Simulation summary

With ωB97M-V/SMD//B3LYP-D4, we obtain for the reaction in which H₂PO₄⁻ cleaves the Ti–N bond of Ti(OH)₃-NHTi(OH)₃, a model fragment of an oxidised titanium nitride surface, in an aqueous medium (3 additional explicit waters, etchant concentration 1 mol/L, via initial coordination of the entering group to the metal) (remark: this method missed its lab check; includes the metal's uptake of water; the metal may hold too few waters; forms with a further bridge, which can be much lower, were left out) an electronic energy of the reactant complex relative to the isolated reactants of -114.6 kJ mol⁻¹, an electronic energy of the Ti–O bond-forming first transition state with respect to the separated reactants of -104.4 kJ mol⁻¹, an electronic energy of INT1 (scissile bond intact, new group other than water bound to the metal) relative to the isolated reactants of -155.6 kJ mol⁻¹, an E_elec of the Ti–O bond-forming transition state TS2 relative to the sum of the isolated reactant energies of -101.5 kJ mol⁻¹, an electronic energy ΔE of intermediate 2 measured from the isolated reactants, with the bond retained and a new non-aqua ligand on the metal of -141.9 kJ mol⁻¹ and an electronic energy of the titanium–nitrogen bond cleavage transition state (TS3) referenced to the infinitely separated reactants of -100.5 kJ mol⁻¹. With r2SCAN ΔSCF on r2SCAN+rVV10 geometries, we obtain for an O atom (in C9H21O3Ti; bonded to C and Ti; accepting an H bond from N; one of 3 alike) of the adsorbed product of the step N-H* + Ti(OiPr)4 → N-Ti(OiPr)3* + iPrOH on TiN(111) with a complete NH monolayer at the would-be N positions (1.08 nm⁻² coverage) (remark: its lab check passed, but had no case like this; an idealized termination; the product may have lower forms; the hole is probably overscreened in this small cell) an O 1s core-level binding energy (CLBE, Fermi-level reference, aligned to one measured peak) of 532.06 eV. With PBEsol on HSE06 geometries, we obtain for C on Ge's site next to S on Ge's site in diamond-cubic Ge (Fd-3m) (at the measured lattice, charge +1, spin 1/2, about C3v symmetry, nucleus: Ge with 4 Ge at 2.44 to 2.46 Å, 3.52 Å from the atom with the most spin, mean of 3 alike) (remark: the isotropic part lacks core polarization) an isotropic component of the germanium-73 hyperfine tensor of -9.35 MHz and an anisotropic ⁷³Ge hyperfine coupling constant b (A∥ = a + 2b) of -1.87 MHz. With rev-vdW-DF2, we obtain for the dissociation of adsorbed Ni(PF₃)₂ into adsorbed Ni(PF₃) and PF₃ on Ni/Si-terminated NiSi(010) (lattice parameters b < a < c) (remark: this method puts whole depositions too far uphill) an energy of reaction with all species adsorbed separately of -0.63 eV. With PW6B95-D3(BJ)//ωB97X-D3(BJ), we obtain for an intermediate in the gas-phase formation of Al(C₂H₅)₂F and Zn(C₂H₅)F from Al(C₂H₅)F₂ and Zn(C₂H₅)₂ via ligand exchange (spin singlet, original and newly formed bonds coexisting) (remark: not checked against measurements) a 298 K enthalpy referenced to the isolated reactants of -79.1 kJ mol⁻¹. Calculations on a surface O atom (bonded to 2 Hf, and to Si of the adsorbate; 2.8 Å below the adsorbate-free surface's top heavy atom) beside intact adsorbed SiF4 on F/a-HfO₂ at 6.7 F atoms nm⁻² (0.84 nm⁻² coverage) with PBEsol ΔSCF on r2SCAN+rVV10 geometries (remark: its lab check passed, but had no case like this; one small patch, and a learned potential made the glass; the surface is metastable, as it has a lower form; a bond of the surface opens) yield an E_B(O 1s) (adsorbate-free surface E_vac = 0, calibrated to one experimental line) of 536.65 eV and an O 1s binding energy shift relative to the substrate peak of 0.87 eV. With r2SCAN molecular dynamics, we obtain for the recoil ejection of F from the surface of initially bare Al(110), then modified (added F: 4.4 per nm²) (kick along the outward normal to the F atom, which has 1 F-Al bond to the surface and is outermost, 0.90 nm² cell at 0 K) (remark: this method missed its lab check on differences between elements' cohesive energies) a threshold recoil energy E_th of 8.34 eV and a recoil-threshold to frozen-atom-removal energy ratio of 1.18. With LAK on r2SCAN geometries, we obtain for a Zn atom (with a share of the trapped electrons; neighbours O at 1.90 and 2.05 Å; nearest metal Zn at 2.39 Å; 1.72 Å from the defect) at an O vacancy (charge 0; the missing O was bonded to 1 In and 3 Zn; nearest metals Zn at 1.7 Å, Zn at 1.8 Å, In at 2.2 Å, Zn at 2.7 Å and In at 3.0 Å) in amorphous InZnO_x (In/Zn = 1/2) (remark: such values missed their lab check; a learned potential made the glass; it may ionize in a larger cell; includes a lasting rearrangement of the glass) a C_Q(⁶⁷Zn) of 39.6 MHz and an asymmetry parameter η of the electric field gradient tensor of 0.83. With HSE06 on r2SCAN+rVV10 geometries, we obtain for Zn-Mo co-doped h-BN-like GaN (25% Zn, 8.33% Mo of cation sites), constrained to be planar (zero stress, one Ga₃₂Zn₁₂Mo₄N₄₈ special quasirandom structure (SQS)) (remark: this method missed its lab check; a structure wasn't relaxed in its final electronic state) a calculated VBM–CBM gap (counting any defect levels) of 0.81 eV. Calculations on a regular As-As bond with added 2 F near the interface of Al₂O₃ on As-terminated In₀.₅Ga₀.₅As(001) (depth 1.2 Å in In₀.₅Ga₀.₅As from interface 2, between its lower As-terminated (001) face and Al₂O₃) with HSE06 hybrid DFT (remark: one site in one model; a lower state of another sort isn't counted; includes a wider rearrangement of the stack; not checked against measurements) yield a binding energy (positive if bound) relative to 2 separate atoms of interstitial F 8.6 Å into the In0.5Ga0.5As (Fermi level at the VBM of In0.5Ga0.5As) of 3.28 eV. Calculations on Sr incorporated on the Hf sublattice complexed with Sr incorporated on the Hf sublattice in ordered Hf₀.₅Zr₀.₅O₂ (Pc, #7) (polar orthorhombic phase, Hf and Zr in alternate (001) planes, charge -2, atom: Sr with 8 O at 2.34 to 3.07 Å, part of the defect) with HSE06 ΔSCF on r2SCAN geometries (remark: such values missed their lab check, which had only other elements) yield a ΔE_B(Sr 3d) relative to Sr_Hf (q = -2) of 1.08 eV. Calculations on the reaction Al(EtCp)(CH3)2* → Al(CH3)2* + (EtCp)* on Al-terminated Ni2Al3(10-11) with rev-vdW-DF2 (remark: this method missed its lab check; an adsorbate's ring lies on the surface, and has nearly left its metal) yield an intrinsic activation energy of the surface step, from the adsorbed reactant of 0.13 eV. With LDA on r2SCAN+rVV10 geometries, we obtain for a ferroelectric Pca2_1 ZrO₂(001) film sandwiched between Mo(110) electrodes under short-circuit conditions (8 cation planes thick, bcc Mo strained to fit the film, abrupt single-domain model, polarization counted from cubic fluorite, with 1/2 O removed and 1/2 F added for each outermost cation at its top interface, at the bottom electrode) (remark: the same calculation in r2SCAN+rVV10 missed its lab check; includes any change in the interface's bonding) a Δφ_Bn on switching P from pointing toward the electrode to pointing away from it of 0.02 eV. With HSE06 hybrid DFT, we obtain for S incorporated on the O sublattice complexed with N incorporated on the O sublattice in β-gallium sesquioxide (charge 0, spin 1/2, on the O site with 3 Ga at a mean 1.91 Å and the O site with 3 Ga at a mean 1.87 Å, about C1 symmetry, nucleus: Ga with 1 N at 1.94 Å and 5 O at 1.95 to 2.14 Å, 1.94 Å from the atom with the most spin) (remark: this charge is never the stable one; the isotropic part lacks core polarization) an A_iso(⁶⁹Ga) of -112 MHz and a b(⁶⁹Ga) (axial hf term, A∥ = a + 2b) of 1.79 MHz. Calculations on the band of the O-H stretch of weakly hydrogen-bonded OH bonded to Si (the lower in wavenumber of 2 such; 4 modes per cell) at the reacting site before the step O-H* + MoOCl4 → O-MoOCl3* + HCl on (101) surface of α-cristobalite SiO₂ with 4.9 Q³ silanols/nm² (slab model with a cell area of 1.6 nm²) with DFT (PBEsol) (remark: not checked against measurements) yield an out-of-plane IR intensity per cell of 57 km/mol. Calculations on the band of the antisymmetric C-H stretch of CH3 bonded to Al (2 modes per cell) at the reacting site after the step AlMe3 → AlMe2* + Me* on bare Mo(110) (1.1 nm² cell) with r2SCAN+rVV10 (remark: such values missed their lab check in r2SCAN+rVV10; the product may have lower forms) yield a minimum harmonic wavenumber among the band's modes of 3079 1/cm and a harmonic frequency ω of the band's highest-frequency mode of 3097 1/cm. Calculations on CdTe (F-43m) at a substitutional Br doping level of 4.5×10²⁰ cm⁻³ (Te-site dopant fraction x = 3.12%) (periodically repeated neutral impurities, r2SCAN+rVV10 lattice of the pure host) with r2SCAN meta-GGA (remark: not checked against measurements; rough, as the carriers share unlike valleys) yield a direction-averaged linear strain of the lattice at zero stress of 0.166 %, a dopant lattice expansion coefficient β = (Δa/a)/N of 3.68 Å³ and a calculated lattice-strain component of ΔE_g upon doping of -0.016 eV. With PBEsol on r2SCAN+rVV10 geometries, we obtain for a perovskite cell of 8 BaTiO₃ units with co-substitution of 1 Ba by La and 1 Ti by Ga (single quasirandom supercell, fully relaxed at zero pressure, R3m phase, pseudocubic lattice parameters a ≤ b ≤ c) (remark: not checked against measurements) an average a-axis dynamical effective charge of titanium of 6.34 e, a mean Born charge of titanium in the b direction of 6.34 e, an avg. Ti Born effective charge (BEC, cc component) of 6.34 e, an average a-axis dynamical effective charge of gallium of 4.28 e, a mean Born charge of gallium in the b direction of 4.28 e and an avg. Ga Born effective charge (BEC, cc component) of 4.28 e. With rev-vdW-DF2 on r2SCAN+rVV10 geometries, we obtain for the reaction In-O + HCl → In-Cl + H-O of one molecule with one In-O bond in amorphous In2O3 (at one 2.02 Å bond picked for a low product, with the attacked In bonded to 5 O, and the leaving O to 3 In at angles of 91° and 119° to the bond) (remark: the same calculation in r2SCAN+rVV10 missed its lab check on reaction energies; a learned potential made the glass; other bonds change too; the search is unsure in glasses with a metal; the molecule falls apart with no barrier; the attacked bond doesn't fully break) an energy of the product minus that of the free molecule plus the empty glass of -0.19 eV. With r2SCAN meta-GGA, we obtain for HfC (Fm-3m) (in tension along [110], other stresses relaxed) a Cauchy stress at 1% tensile strain of 4.53 GPa, a Cauchy stress at 2.5% tensile strain of 11.0 GPa, a Cauchy stress at 5% tensile strain of 20.8 GPa, a Cauchy stress at 7.5% tensile strain of 29.3 GPa, a Cauchy stress at 10% tensile strain of 36.7 GPa and a Cauchy stress at 12.5% tensile strain of 43.0 GPa. Calculations on an O atom (bonded to 1 Si at 1.62 Å, 1 Hf at 2.07 Å and 1 Zr at 2.45 Å; 3.1 Å from the defect's centre; 0.1 Å into the orthorhombic Hf0.5Zr0.5O2 from the interface) at an O vacancy with added F (charge -1; 0.7 Å into the orthorhombic Hf0.5Zr0.5O2 from the interface) in a stack of orthorhombic Hf₀.₅Zr₀.₅O₂(100) slab supported on non-crystalline SiO₂ with HSE06 ΔSCF (remark: atoms' shifts narrowly missed their lab check; one small model of the interface; the alloy is an ordered stand-in) yield an O 1s core-level shift relative to the same atom in the defect-free structure of -0.51 eV. With LAK on r2SCAN geometries, we obtain for a Ga atom (neighbours O at 1.85, 1.89 and 1.94 Å; H at 1.58 Å; nearest metal In at 3.22 Å; 1.58 Å from the defect) at an O vacancy holding one H (charge +1; as H on metal; the missing O was bonded to 1 In and 2 Ga; nearest metals Ga at 1.9 Å, Ga at 2.5 Å, In at 2.6 Å, In at 2.9 Å and Ga at 3.6 Å) in amorphous InGaO_x (In/Ga = 2/1) (remark: such values missed their lab check; a learned potential made the glass) a nuclear quadrupole coupling constant C_Q of ⁷¹Ga of -24.6 MHz and an asymmetry parameter η of the electric field gradient tensor of 0.85. Calculations on an O atom (neighbours Ga at 1.89 Å (which has 5 O), Ga at 1.89 Å (5 O), In at 2.17 Å (6 O)) in amorphous InGaO_x (In/Ga = 1/1) (quenched, defect-free, sample ID 8, 1 eV broadening applied, energy calibrant: measured ZnO peak) with LAK with a full core hole on r2SCAN geometries (remark: such values missed their lab check; a learned potential made the glass) yield a photon energy at which the O K-edge absorption cross section first reaches 0.25 Mb of 531.77 eV, an O K-edge XAS intensity-weighted average energy (IWAE, 528–548 eV) of 538.91 eV, an energy of the 1st of 3 peaks in the oxygen K-edge X-ray absorption spectrum of 533.4 eV, an energy position of oxygen K-edge XANES peak 2 of 3 of 536.9 eV and an energy of the 3rd of 3 peaks in the O K-edge XAS spectrum of 541.3 eV. With PW6B95-D3(BJ)//ωB97X-D3(BJ), we obtain for the gas-phase protonolysis of CpTa(CO)4 by N₂H₄, giving Ta(NH₂NH)(CO)₄ and CpH (remark: the same calculation in ωB97M-V missed its lab check on activation energies; the saddle lies below the separated products) an enthalpy barrier at 298 K with respect to the free reactants on the singlet potential energy surface of 130.4 kJ mol⁻¹.